{"formula": "the reaction MoCp2* → Mo(Cp)* + (Cp)* on Si-terminated tetragonal MoSi2(112)", "xc": "harmonic transition-state theory on rev-vdW-DF2", "remark": "this method missed its lab check on barriers; the surface itself rearranges; the saddle is mainly another motion than the bond's breaking", "common logarithm of the rate constant of the back reaction in s⁻¹ per site, at 300 °C and unit coverages": -4.8}